First-principles data

## (-111)-oriented monoclinic HfO2 after surface hydroxylation (2.3 × 10¹⁴ terminal and 2.3 × 10¹⁴ bridging OH groups/cm²), surface O atom (bonded to 2 H and Hf; donating an H bond to O; 0.2 Å above the adsorbate-free surface's top heavy atom) beside intact adsorbed (3-aminopropyl)triethoxysilane, coverage 0.76 per nm²
r2SCAN+rVV10 results
remark: partly dissociated, with a bond stretched by over 18%; a bond of the surface opens
minimum bond distance r_min(O–H): 0.97 Å
max. O-H bond distance: 0.99 Å
bonded O–Hf distance: 2.28 Å
H···O distance as donor D in D–H···O: 1.87 Å